Computed values

Sc$_3$TeSe$_3$ (space group I4$_1$32, no. 214); DFT-r2SCAN; formation energy from the elements -1.77 eV atom⁻¹
Ga$_2$VO$_4$ (space group P4$_1$22, no. 91), gap: HSE06, wavelength: 193, period: 100, width: 30, height: 150; r2SCAN+U with the gap of HSE06, with independent particles; thin-film refractive index (n) at λ = 193 nm 2.09; film k at 193 nm 0.31
Cd$_4$Se$_3$S (space group R3m, no. 160); DFT-r2SCAN; formation energy from the elements -0.77 eV atom⁻¹
CsV$_3$O$_8$ (space group P2$_1$/m, no. 11); DFT-HSE06; calculated band gap 3.47 eV
In$_2$GeSe (space group I-42d, no. 122); G0W0@r2SCAN, before the exciton; one-shot GW bandgap before subtracting the exciton binding energy 0.31 eV
Sc$_3$O$_4$Br (space group Cmcm, no. 63); DFT-HSE06; calculated min. direct gap 5.75 eV
Ba4Sn9Bi3 (space group R3m); r2SCAN+rVV10; cell volume per atom 32.3 Å^3/atom
triclinic Sr$_2$V$_2$O$_7$; HSE06, of the electrons alone, at long wavelengths; optical anisotropy Δn 0.040; index of refraction 1.794
Bi$_2$Ge$_2$S$_5$ (space group P-3m1, no. 164); r2SCAN+rVV10; m*$_{DOS}$,e 0.43 m_0; density of states effective mass of holes m$_{dh}$ 1.55 m_0; minimum interband spacing to the next-higher band over near-edge electron states 0.58 eV; electron effective mass in the lightest direction 0.18 m_0; electron effective mass in the heaviest direction 8.51 m_0; splitting between the spin-up and spin-down conduction band minima 0.00 eV
BaLaSn (space group I4/mmm, no. 139); Eliashberg theory (on r2SCAN's linear response, with PBEsol's spin-orbit correction); r2SCAN electronic specific heat coefficient γ, including any spin-orbit correction 5.34 mJ/(mol K²); r2SCAN superconducting critical temperature from the anisotropic Eliashberg equations with any spin–orbit coupling (SOC) correction applied 1.7 K; electron-phonon coupling constant λ 0.65; isotropic Eliashberg T$_c$ 1.3 K; superconducting gap variation across the Fermi surface (r2SCAN, SOC-corrected where applicable) 102 %; intrinsic London penetration depth from r²SCAN, with any correction for spin-orbit coupling 135 nm
La$_2$Mo$_3$O$_{12}$ (space group C2/c, no. 15); r2SCAN's bands fitted to HSE06's (with spin-orbit coupling); SOC-included HSE06 gap of the input bands 5.08 eV
BaNiS$_2$ (space group P4/nmm, no. 129); r2SCAN+rVV10; net spin moment 0.00 Bohr magnetons per atom
Ba$_2$ZnS$_3$ (space group Pnma, no. 62); Boltzmann equation in r2SCAN; wave-like tunneling fraction of the lattice thermal conductivity at 300 K from the Boltzmann transport equation with r2SCAN 8.60 %; ratio of largest to smallest principal lattice thermal conductivity at 300 K from the phonon Boltzmann equation at the r²SCAN level 1.38; lattice thermal conductivity along the least conductive direction at 300 K (BTE, r2SCAN) 1.55 W m-1 K-1; mean fractional phonon linewidth at T = 300 K from r²SCAN Boltzmann transport calculations 2.47 %; average lattice thermal conductivity at 300 K from the Boltzmann transport equation with r2SCAN 1.85 W m-1 K-1; isotropically averaged lattice contribution to the thermal conductivity for a crystallite size of 20 nm at 300 K (DFT, r2SCAN) 0.887 W m-1 K-1
Sm$_2$CdSb$_4$(112) (space group P-4m2, no. 115); DFT-r2SCAN; surface energy σ 0.67 J/m²
Cu$_7$Al (space group Fm-3m, no. 225); DFT-r2SCAN; r2SCAN square-wire resistivity ρ (w = 8 nm, T = 300 K, any SOC correction included) 13.3 μΩ cm; r2SCAN Drude scattering time τ of electrons at 300 K, including any SOC correction 22.3 fs; electrical resistivity due to phonon scattering at 77 K in the Ziman approximation, using r2SCAN with any correction for spin-orbit interaction 0.52 μΩ cm; ħω_p (r2SCAN, incl. any SOC correction) 7.89 eV; temperature coefficient of the phonon-limited resistivity at 300 K 0.367 % per K; ρ$_{max}$/ρ$_{min}$ over directions (r2SCAN, SOC-corrected where applicable) 1.00
rhombohedral Cu3TbS3 (space group R-3), (11-23) facet; DFT-r2SCAN; surface energy σ 0.45 J/m²
Mg$_3$NiO$_4$ (space group Pm-3m, no. 221); DFT-HSE06; cell volume per atom 9.2 Å^3/atom
Ca$_2$Rh$_3$Ge (space group R-3m, no. 166); DFT-r2SCAN; intrinsic London penetration depth from r²SCAN, with any correction for spin-orbit coupling 56 nm; clean-limit coherence length (r2SCAN, with any SOC correction) 2209 nm; product λ⟨ω²⟩ of EPC constant and mean square phonon frequency in r2SCAN, with any SOC correction 104 meV²; α²F-weighted log-average phonon energy from r2SCAN, including any correction for SOC 14.7 meV
Mo5GaC2 (space group Immm); DFT-r2SCAN; formation energy from the elements -0.03 eV atom⁻¹
Dy$_4$Ni$_3$Ir(001) (space group Pmm2, no. 25), ISPIN = 1; DFT-r2SCAN; surface energy σ 0.97 J/m²
MgSb$_2$Te$_4$ (space group R-3m, no. 166), temperature: 900, bands: hse06, doping: 20; Boltzmann transport with scattering in proportion to the density of states (r2SCAN's bands fitted to HSE06's, with spin-orbit coupling); n-type Seebeck coefficient S (n = 10²⁰ cm⁻³, T = 900 K, scattering rate ∝ DOS) -37 μV K⁻¹; p-type Seebeck coefficient S (10²⁰ cm⁻³, 900 K, DOS-proportional scattering) 16 μV K⁻¹
Ho5PS4 (space group I4/m); Meep, on r2SCAN; WGP extinction ratio at 365 nm 6.2 dB; WGP transmittance at 365 nm 76 %
Ba$_2$Mn$_2$O$_5$ (space group Cmcm, no. 63); r2SCAN+U; net spin moment 0.00 Bohr magnetons per atom
Cu$_2$SiSe$_3$ (space group Cc, no. 9); DFT-r2SCAN; ion-clamped dielectric constant (r²SCAN) 10.24